Simulation summary

cubic CaPdBi(110) [No. 216], t$_{film}$ = 4.7 Å by r²SCAN => surface energy 0.71 J/m^2
orthorhombic copper metagermanate, nanosheet, layer number N = 1 by HSE06+D3(BJ) (remark: not the ground state) => ionisation energy 8.03 eV
Zr2S3Se [C2/m] by LDA => reciprocal of the direction-averaged inverse hole effective mass 0.275 m0
Cs2Cu2SSe [Amm2], neutral Cu-on-S antisite, 36-atom cell by DD-RSH-CAM => theoretical largest E$_g$ near the Fermi energy 1.982 eV, theoretical energy gap between occupied and unoccupied states 1.734 eV, total spin moment per cell 1 μB, largest local spin magnetic moment μ$_{spin}$ 0.088 μB
AgC4N3 [Ima2] by evGW0@r2SCAN => theoretical largest E$_g$ near the Fermi energy 6.144 eV, theoretical energy gap between occupied and unoccupied states 6.144 eV
triclinic Cu$_3$AgHg$_2$Si$_2$S$_8$ [No. 1] by PET-OMat-S (machine-learned potential) => Hill shear modulus 24.00 GPa, Young's modulus E in the Hill approximation 64.22 GPa, ω$_{max}$(Γ) of the simulation cell 493.4 1/cm, mixing energy relative to Cu$_2$HgSiS$_4$ and Ag$_2$HgSiS$_4$ in the Pmn21 structure 6.238 meV atom⁻¹, ν (Hill average) 0.338, polycrystalline longitudinal sound velocity 4.365 km s⁻¹
hexagonal Pt$_2$Te [No. 194] by SCAN+rVV10 (remark: doubtful: it includes the strain energy of another functional's geometry) => formation energy from the elements -0.30 eV per atom
rhombohedral antimony tritelluride [No. 166] by r2SCAN+rVV10 => lattice constant a 4.283 Å, lattice constant c 30.97 Å [experiment: a = 4.25 Å]